First-principles data

Calculations on a Zn atom (bonded to 4 O; 3.91 Å from the defect) (the lower in shift of 2 such) at an O vacancy (charge +2; the missing O was bonded to 1 Ga and 3 Zn; nearest metals Ga at 2.1 Å, Zn at 2.3 Å, Zn at 2.4 Å, Zn at 2.5 Å and Zn at 3.2 Å) in amorphous Ga-Zn oxide (Ga:Zn = 1:2) with r²SCAN (remark: not checked against measurements; a learned potential made the glass; without the cell's charged background, about 0.2 eV higher per unit of positive charge; with the core hole its sign may differ) yield an initial-state Zn 1s binding-energy shift (relative to its element's mean in the defect-free film) of 0.04 eV and an initial-state Zn 1s binding-energy shift (relative to the same atom without the defect) of 0.14 eV.